* gaseous Mn(NH2)(CO)3, name: amidotricarbonylmanganese: ωB97M-V//ωB97X-D3(BJ) (remark: not checked against measurements; unsure, as CCSD(T) disagrees; a ground state's spin is unsure) adiabatic IP 6.66 eV
* gaseous Mo(NtBu)Br, name: bromo(tert-butylimido)molybdenum: CCSD(T)//ωB97X-D3(BJ) (remark: not checked against measurements) adiabatic IP 7.32 eV, EA (vertical) 1.25 eV, electron affinity E(optimized neutral) − E(optimized anion) 1.38 eV, VDE of the anion 1.36 eV
* gaseous Mn(Me-amd), name: (N,N'-dimethylacetamidinato)manganese: ωB97M-V//ωB97X-D3(BJ) (remark: not checked against measurements) adiabatic IP 5.87 eV
* gaseous Ru(CO)3(NH3), name: amminetricarbonylruthenium: ωB97M-V//ωB97X-D3(BJ) (remark: not checked against measurements; unsure, as CCSD(T) disagrees) adiabatic IP 6.46 eV
* gaseous MoCl5(hmds), name: (bis(trimethylsilyl)amido)pentachloromolybdenum: ωB97M-V//ωB97X-D3(BJ) (remark: not checked against measurements; the ion is at best metastable) adiabatic ionisation energy to the rearranged cation 7.54 eV
* gaseous SnCl2(NMe2), name: dichloro(dimethylamido)tin: B2GP-PLYP-D3(BJ)//ωB97X-D3(BJ) (remark: not checked against measurements; the ion is at best metastable) adiabatic IP 7.94 eV
* gaseous TeMe(NiPr2), name: (diisopropylamido)(methyl)tellurium: B2GP-PLYP-D3(BJ)//ωB97X-D3(BJ) (remark: not checked against measurements; the ion is at best metastable) adiabatic IP 6.81 eV
* gaseous Cu(nacnac)(OH2), name: aqua(N,N'-dimethyl-2,4-pentanediiminato)copper: r²SCAN-D4//ωB97X-D3(BJ) (remark: not checked against measurements; a structure keeps a stray imaginary mode) adiabatic IP 5.96 eV
* gaseous SbCl2(NHtBu), name: (tert-butylamido)dichloroantimony: r²SCAN-D4//ωB97X-D3(BJ) (remark: not checked against measurements; the ion is at best metastable) adiabatic IP 8.14 eV
* gaseous Fe(CO)3(thf), name: tricarbonyl(tetrahydrofuran)iron: r²SCAN-D4//ωB97X-D3(BJ) (remark: not checked against measurements; a ground state's spin is unsure) adiabatic IP 6.88 eV
* gaseous Ti(OMe)4(NHMe2), name: (dimethylamine)tetramethoxotitanium: r²SCAN-D4//ωB97X-D3(BJ) (remark: not checked against measurements; DFT may falsely share the charge between the ion's pieces) adiabatic ionization energy (AIE) with the cation as a loose complex of fragments 7.24 eV
* gaseous Hf(SiH3)(NMe2)2, name: bis(dimethylamido)(silyl)hafnium: ωB97M-V//ωB97X-D3(BJ) (remark: not checked against measurements) adiabatic IP 5.70 eV
* gaseous CoCl2(SMe2), name: dichloro(dimethyl sulfide)cobalt: CCSD(T)//ωB97X-D3(BJ) (remark: not checked against measurements; a ground state's spin is unsure) adiabatic IP 8.91 eV
* gaseous Mg(NiPr2), name: (diisopropylamido)magnesium: ωB97M-V//ωB97X-D3(BJ) (remark: not checked against measurements) adiabatic ionisation energy to the rearranged cation 6.34 eV
* gaseous La(SiMe3)Cl, name: chloro(trimethylsilyl)lanthanum: ωB97M-V//ωB97X-D3(BJ) (remark: not checked against measurements) adiabatic ionisation energy to the rearranged cation 5.01 eV
* gaseous AsCl2(NiPr2), name: dichloro(diisopropylamino)arsine: PBE0-D3(BJ)//ωB97X-D3(BJ) (remark: not checked against measurements; the ion is at best metastable) adiabatic IP 7.84 eV